Simulation summary

| compound | case | method | remark | result |
|---|---|---|---|---|
| dissociation of adsorbed Ta(N(CH3)2)4(NH2) into adsorbed Ta(N(CH3)2)3(NH2) and adsorbed N(CH3)2 on N-terminated ε-TaN(10-11) | - | RPBE//rev-vdW-DF2 | - | ETS − EIS, with the adsorbed reactant as initial state 0.12 eV |
| conversion of adsorbed Ru(acac)2(CO)2 into adsorbed Ru(acac)2(CO) plus adsorbed CO on Ru(0001) covered beforehand with 15.7 Zn per nm² | 1.59 nm² cell, acac: acetylacetonate | r2SCAN+rVV10//rev-vdW-DF2 | the same calculation in rev-vdW-DF2 missed its lab check on clean surfaces' barriers | ETS − EIS, with the adsorbed reactant as initial state 1.48 eV; apparent activation energy relative to the gas-phase reactant 0.81 eV |
| CCCHC(O)CO* fragmentation step giving CCCHCO* + CO* on an Rh(100) slab | - | rev-vdW-DF2 | this method missed its lab check | ETS − EIS, with the adsorbed reactant as initial state 0.24 eV |
| reaction NiCp(NO)* → Ni(Cp)* + NO* on Ni-terminated δ-Ni2Si(100) (axes b < a < c) precovered with 2.9 N(CH3)2 per nm² | lateral cell area: 1.05 nm² | r2SCAN+rVV10//rev-vdW-DF2 | the same calculation in rev-vdW-DF2 missed its lab check on clean surfaces' barriers; the layer rearranges into a higher form than its reference, and a lower one may exist; an adsorbate's ring lies on the surface, and has nearly left its metal; the barrier may be too high, as the path starts above the reactants' lowest state | ETS − EIS, with the adsorbed reactant as initial state 0.50 eV |
| CH3CH2OH* → CH3CHOH* + H* on Mo(110) precovered with 3.6 PF3/nm² | lateral cell area: 1.12 nm² | rev-vdW-DF2 | this method missed its lab check on clean surfaces' barriers | ETS − EIS, with the adsorbed reactant as initial state 0.76 eV; transition-state energy relative to the separately adsorbed products 1.12 eV; transition-state destabilization relative to the clean surface, both energies referenced to the gas (positive = less stable) -0.24 eV |
| the reaction HI* → H* + I* on Ir(111) precovered with 2.9 PF3 per nm² | 1.03 nm² cell | r2SCAN+rVV10//rev-vdW-DF2 | the same calculation in rev-vdW-DF2 missed its lab check on clean surfaces' barriers; the saddle is mainly another motion than the bond's breaking | ETS − EIS, with the adsorbed reactant as initial state 0.07 eV; transition-state energy relative to the separately adsorbed products 1.95 eV |
| CH3N(CH3)CH2CH2NCH2_ads → CH3N(CH3)CH2CH2NCH_ads + H_ads on aluminum-terminated Ni2Al3(10-11) | - | rev-vdW-DF2 | this method missed its lab check | ETS − EIS, with the adsorbed reactant as initial state 0.73 eV; apparent activation energy relative to the gas-phase reactant -2.42 eV |
| the reaction SiClCH3* → CH3* + SiCl* on Co/Si-terminated CoSi2(110) | - | optB88-vdW//rev-vdW-DF2 | the same calculation in rev-vdW-DF2 missed its lab check | ETS − EIS, with the adsorbed reactant as initial state 1.02 eV |
| the reaction CH3C(CH2)CH3* → CH3C(CH)CH3* + H* on Mo/Si-terminated tetragonal MoSi2(110) | - | r2SCAN+rVV10//rev-vdW-DF2 | the same calculation in rev-vdW-DF2 missed its lab check | ETS − EIS, with the adsorbed reactant as initial state 0.67 eV; apparent activation energy relative to the gas-phase reactant -0.63 eV |
| splitting of surface-bound HCl into adsorbed chlorine and hydrogen atoms on Si/Ti-terminated Ti5Si3(0001) | - | RPBE//rev-vdW-DF2 | the program warned about an electronic state; the saddle is mainly another motion than the bond's breaking | ETS − EIS, with the adsorbed reactant as initial state 0.01 eV; apparent activation energy relative to the gas-phase reactant -0.08 eV |
| the reaction Ru(dmbd)(CO)3* → Ru(CH3C(CH2)C(CH2)CH2)(CO)3* + H* on Al-terminated RuAl(100) precovered with 4.3 C2H5 per nm² | 1.61 nm² cell, dmbd: 2,3-dimethylbutadiene | r2SCAN+rVV10//rev-vdW-DF2 | the same calculation in rev-vdW-DF2 missed its lab check on clean surfaces' barriers | ETS − EIS, with the adsorbed reactant as initial state 1.89 eV; apparent activation energy relative to the gas-phase reactant 1.23 eV |
| reaction Al(N(CH3)2)I* → Al(N(CH3)2)* + I* on Al/Cu-terminated η2-CuAl(001) (axes b < c < a) | - | r2SCAN+rVV10//rev-vdW-DF2 | the same calculation in rev-vdW-DF2 missed its lab check | ETS − EIS, with the adsorbed reactant as initial state 0.50 eV |
| reaction Co(tmeda)(CH3)Cl* → Co(tmeda)Cl* + CH3* on Co(0001) | tmeda: tetramethylethylenediamine | r2SCAN+rVV10//rev-vdW-DF2 | the same calculation in rev-vdW-DF2 missed its lab check; only an estimate, as no saddle converged | ETS − EIS, with the adsorbed reactant as initial state 0.53 eV |
| the reaction Ni(tmeda)Cl2* → Ni(tmeda)Cl* + Cl* on Al/Ni-terminated NiAl(110) precovered with 7.3 CH3 per nm² | 1.64 nm² cell, tmeda: tetramethylethylenediamine | optB88-vdW//rev-vdW-DF2 | the same calculation in rev-vdW-DF2 missed its lab check on clean surfaces' barriers; only an estimate, as no saddle converged | ETS − EIS, with the adsorbed reactant as initial state 0.67 eV |
| the reaction CH3O* → HCHO* + H* on Al/Cu-terminated θ-CuAl2(101) | - | r2SCAN+rVV10//rev-vdW-DF2 | the same calculation in rev-vdW-DF2 missed its lab check | ETS − EIS, with the adsorbed reactant as initial state 1.61 eV |
| the reaction CH3* → CH2* + H* on Si-terminated C54-TiSi2(111) precovered with 10.3 CH3 per nm² | 1.36 nm² cell | rev-vdW-DF2 | this method missed its lab check on clean surfaces' barriers; the surface itself rearranges; the layer rearranges into a lower form than its reference; the layer has a lower arrangement that the search missed; counts from the reactant's rearranged layer; may include a further rebuilding of the surface | ETS − EIS, with the adsorbed reactant as initial state 0.91 eV |
| reaction O2* → 2 O* on Si-terminated HfSi(210) (axes b < c < a) | - | RPBE//rev-vdW-DF2 | it probably has a faster way to split; the saddle is mainly another motion than the bond's breaking | ETS − EIS, with the adsorbed reactant as initial state 0.05 eV; apparent activation energy relative to the gas-phase reactant -2.01 eV |
| *Co(CO)3(NO) → *Co(CO)3 + *NO on CoSi(100) (Co/Si-terminated, Si precoverage 13.7 nm⁻²) | lateral cell area: 1.17 nm² | rev-vdW-DF2 | this method missed its lab check on clean surfaces' barriers; an adsorbed state may be short-lived; the surface itself rearranges | ETS − EIS, with the adsorbed reactant as initial state 0.38 eV |
| Hf(NH3)Cl2* dissociation to Hf(NH3)Cl* + Cl* on the HfN(100) surface exposing both Hf and N | - | r2SCAN+rVV10//rev-vdW-DF2 | the same calculation in rev-vdW-DF2 missed its lab check | ETS − EIS, with the adsorbed reactant as initial state 0.95 eV |
| reaction SiH3N(CH3)2* → N(CH3)2* + SiH3* on Si-terminated MnP-type RhSi(011) (axes b < a < c) precovered with 3.8 N(CH3)2 per nm² | lateral cell area: 1.58 nm² | r2SCAN+rVV10//rev-vdW-DF2 | the same calculation in rev-vdW-DF2 missed its lab check on clean surfaces' barriers; an adsorbed state may be short-lived; it may split as it lands; the layer rearranges into a higher form than its reference, and a lower one may exist; only an estimate, as no saddle converged | ETS − EIS, with the adsorbed reactant as initial state 0.09 eV |
| the reaction Al(N(CH3)2)2Br* → Al(N(CH3)2)Br* + N(CH3)2* on Al-terminated D023-ZrAl3(110) | - | rev-vdW-DF2 | this method missed its lab check | ETS − EIS, with the adsorbed reactant as initial state 0.67 eV; apparent activation energy relative to the gas-phase reactant -2.37 eV |
| TaBr5* → TaBr4* + Br* on Cl-precovered, Si-terminated TaSi2(10-12) (7.9 Cl/nm²) | lateral cell area: 1.53 nm² | rev-vdW-DF2 | this method missed its lab check on clean surfaces' barriers; the surface itself rearranges; the layer rearranges into a lower form than its reference; counts from the reactant's rearranged layer; the top may be too high, as its layer is in a higher form than the reactant's; may include a further rebuilding of the surface | ETS − EIS, with the adsorbed reactant as initial state 1.17 eV |
| the reaction CH2CNH* → CHCNH* + H* on Pt(111) | - | RPBE//rev-vdW-DF2 | - | ETS − EIS, with the adsorbed reactant as initial state 0.64 eV; apparent activation energy relative to the gas-phase reactant -0.27 eV |
| Al(CH3)2Cl* → Al(CH3)2* + Cl* on Br-precovered Al/Sc-terminated Al3Sc(111) (7.7 Br/nm²) | lateral cell area: 1.16 nm² | r2SCAN+rVV10//rev-vdW-DF2 | the same calculation in rev-vdW-DF2 missed its lab check on clean surfaces' barriers; the saddle has no imaginary mode on a rigid slab; the saddle is mainly another motion than the bond's breaking | ETS − EIS, with the adsorbed reactant as initial state 1.00 eV |
| MoF6* → MoF5* + F* on H-precovered, Si-terminated Mo3Si(110) (14.8 H/nm²) | lateral cell area: 1.35 nm² | r2SCAN+rVV10//rev-vdW-DF2 | the same calculation in rev-vdW-DF2 missed its lab check on clean surfaces' barriers | ETS − EIS, with the adsorbed reactant as initial state 0.35 eV |
| the reaction SiH2Cl2* → SiHCl2* + H* on Si-terminated tetragonal WSi2(112) precovered with 14.5 Si per nm² | 1.24 nm² cell | rev-vdW-DF2 | this method missed its lab check on clean surfaces' barriers; the surface itself rearranges; the layer rearranges into a lower form than its reference; an adsorbed state may be short-lived; the search may have missed a lower arrangement of the layer | ETS − EIS, with the adsorbed reactant as initial state 0.32 eV |
| splitting of surface-bound Si2H6 into surface-bound SiH3SiH2 and H on the Ni/Si-terminated (111) face of NiSi already carrying 1.7 CH2CHCH2 adsorbates per square nanometer | lateral cell area: 1.16 nm² | r2SCAN+rVV10//rev-vdW-DF2 | the same calculation in rev-vdW-DF2 missed its lab check on clean surfaces' barriers; an adsorbed state may be short-lived; it may split as it lands; the top lies below the separated reactants or products | ETS − EIS, with the adsorbed reactant as initial state -0.06 eV |
| surface reaction cyclo[C(CH2)CHCHCHCH]* -> cyclo[C(CH2)CCHCHCH]* + H* on Si-terminated ZrSi2(021) (cell setting with c < a < b) | - | rev-vdW-DF2 | this method missed its lab check | ETS − EIS, with the adsorbed reactant as initial state 0.78 eV; apparent activation energy relative to the gas-phase reactant -1.54 eV |